{"compound": "monoclinic Hg4Se3S", "space_group": "Cm, monoclinic", "method": "MVS", "strong optical absorption onset E_onset at 10 μm⁻¹ [eV]": 3.049, "refractive index at 589 nm": 2.932, "Im(ñ) at 589 nm": 0.038, "refractive index at 193 nm": 1.554, "Im(ñ) at 193 nm": 1.988}
{"compound": "PbCrF6", "space_group": "R-3m", "method": "MACE-MPA-0 (machine-learned potential)", "C11 [GPa]": 60.46, "C12 [GPa]": 75.33, "C13 [GPa]": 45.00, "C33 [GPa]": 81.84, "C44 [GPa]": 13.69}